First-principles data

r2SCAN+rVV10 predicts that an MFM capacitor at V = 0 (film: Pca21 Hf0.5Zr0.5O2 (001), both electrodes: TiN (111) with Ti termination) (film 8 cation planes thick, ordered alloy, rock-salt TiN strained in-plane to the film, abrupt one-domain model, polarization measured against cubic fluorite, Ru-for-metal substitution in the electrode's first plane at the top interface, polarization toward the top interface) (remark: not checked against measurements) has an out-of-plane polarization change ΔP_z from cubic fluorite to the film-center structure at zero field of 68.4 μC/cm², an electric displacement at the centre of the film of 72.5 μC/cm², an out-of-plane strain at the film centre with respect to bulk constrained to the same in-plane lattice of -0.7 % and a bulk value of the average out-of-plane cation–anion polar shift of 0.29 angstrom. r2SCAN+rVV10 gives an MFM capacitor at V = 0 (film: Pca21 Hf0.5Zr0.5O2 (001), both electrodes: IrO2 (100) with O termination) (8 cation planes thick, ordered alloy, rutile IrO2 strained to fit the film, abrupt single-domain model, polarization counted from cubic fluorite, with 1 O added for each outermost cation at its top interface, polarized away from the top interface) (remark: not checked against measurements; the film became distorted at an interface) an out-of-plane polarization change ΔP_z from cubic fluorite to the film-center structure at zero field of 29.4 μC/cm², an electric displacement at the centre of the film of 24.1 μC/cm², an out-of-plane strain at the film centre with respect to bulk constrained to the same in-plane lattice of 0.7 % and a bulk value of the average out-of-plane cation–anion polar shift of 0.29 angstrom.